First-principles data

When a sheet of Ge2S2TeSe (+0.8% biaxial strain in its plane) is calculated with DFT-PBE (remark: doubtful), the vacuum work function is 4.98 eV.
We ran DFT (LDA) on a sheet of TaSSe (remark: doubtful) and found that its vacuum work function is 5.75 eV.
When a 2D sheet of LiC12 is calculated with DFT-PBEsol, the vacuum work function is 3.42 eV.
We ran DFT-PBEsol on a sheet of ScNbSe6 (remark: doubtful) and found that its vacuum work function is 5.42 eV.
We ran DFT (LDA) on a 2D sheet of PtMoSe2Te2 (remark: doubtful) and found that its vacuum work function is 4.73 eV.
We ran RPBE on a 2D sheet of SbPbPCl (remark: doubtful) and found that its vacuum work function is 3.67 eV.
When a sheet of VSn3S8 (+0.75% biaxial strain in its plane) is calculated with DFT-PBE (remark: doubtful: the cells may be in different spin or electronic states, so their differences needn't come from the stated change), the vacuum work function is 6.29 eV.
When a 2D sheet of WNbS2Se2 (+0.5% uniaxial strain along a shortest lattice vector) is calculated with DFT-PBE (remark: doubtful), the vacuum work function is 5.36 eV.
We ran AM05 on a 2D sheet of SnVS2Se2 (-0.75% uniaxial strain in its plane, at right angles to a shortest lattice vector) and found that its vacuum work function is 5.51 eV.
When a 2D sheet of CuCa2O2Br2 (+1.6% biaxial strain in its plane) is calculated with DFT (LDA), the vacuum work function is 5.70 eV.
When a 2D sheet of Ga2Te2S is calculated with DFT-r2SCAN, the vacuum work function is 5.24 eV.
When a sheet of MoReSe4 is calculated with DFT-PBE, the vacuum work function is 4.30 eV.
When a 2D sheet of Mo2Se2TeS (+0.75% biaxial strain in its plane) is calculated with RPBE, the vacuum work function is 4.87 eV.
When a sheet of In2Sb2SeTe5 (on the lattice of Bi2Sb2SeTe5) is calculated with DFT-PBEsol (remark: doubtful), the vacuum work function is 5.14 eV.
When a 2D sheet of VTaPdS6 is calculated with DFT-r2SCAN, the vacuum work function is 5.57 eV.
When a sheet of VPBr (+1% biaxial strain in its plane) is calculated with DFT-HSE06 (remark: doubtful: this k-mesh is coarse for a metal), the vacuum work function is 4.39 eV.
We ran DFT (LDA) on a 2D sheet of SnTaS4 and found that its vacuum work function is 5.71 eV.
When a 2D sheet of CoMnSSe is calculated with DFT-r2SCAN (remark: doubtful), the vacuum work function is 4.56 eV.
When a sheet of LaZrBr2 is calculated with DFT-PBEsol (remark: doubtful), the vacuum work function is 4.25 eV.
When a sheet of MoTe2 (+6% uniaxial strain along a shortest lattice vector) is calculated with DFT-PBE, the vacuum work function is 4.78 eV.
When a sheet of CrTe2 (+1.6% uniaxial strain along a shortest lattice vector, other dimensions held) is calculated with DFT (LDA), the vacuum work function is 5.36 eV.
We ran DFT (LDA) on a 2D sheet of SnVS4 and found that its vacuum work function is 5.94 eV.
We ran DFT-r2SCAN on a 2D sheet of titanium diselenide and found that its vacuum work function is 5.42 eV.
We ran DFT (LDA) on a 2D sheet of YCI (+1.2% biaxial strain in its plane) and found that its vacuum work function is 4.66 eV.
We ran DFT-r2SCAN on a 2D sheet of Zr2TiHfTe8 and found that its vacuum work function is 4.93 eV.
When a sheet of AlVSe4 (+1.5% biaxial strain in its plane) is calculated with DFT-PBE, the vacuum work function is 5.57 eV.
When a 2D sheet of HfSrTe6 is calculated with DFT-r2SCAN (remark: doubtful), the vacuum work function is 5.18 eV.
We ran DFT (LDA) on a 2D sheet of tantalum diselenide and found that its vacuum work function is 4.91 eV.
When a 2D sheet of vanadium disulfide is calculated with DFT-PBE, the vacuum work function is 5.49 eV.
When a sheet of HfVTe4 is calculated with DFT-PBEsol, the vacuum work function is 4.83 eV.
We ran DFT-PBEsol on a 2D sheet of CoSb2Te4 and found that its vacuum work function is 4.11 eV.
When a 2D sheet of Ga2Se2Te is calculated with DFT-PBE (remark: doubtful), the vacuum work function is 5.05 eV.